Calculated properties

Task: estimate the HSE06 result for orthorhombic Rh2CdHg3 (Cmmm) (-3% uniaxial strain along [010]).
Answer: calculated VBM–CBM gap 0.00 eV